Formula, Case, Theory, Remark, Initial-state Zn 1s binding-energy shift (relative to its element's mean in the defect-free film) [eV], Initial-state Zn 1s binding-energy shift (relative to the same atom without the defect) [eV]
amorphous InGaZnO4 of low density (4.75 g/cm³), "Zn atom (bonded to 4 O; 2.57 Å from the defect) at an O vacancy holding two H (charge +2; as one H on metal and a hydroxyl; the missing O was bonded to 1 In and 3 Zn; nearest metals Zn at 1.9 Å, In at 1.9 Å, Zn at 2.0 Å, Zn at 3.1 Å and Zn at 3.2 Å)", DFT-r2SCAN, "not checked against measurements; a learned potential made the glass; without the cell's charged background, about 0.2 eV higher per unit of positive charge; with the core hole its sign may differ", 0.18, 0.38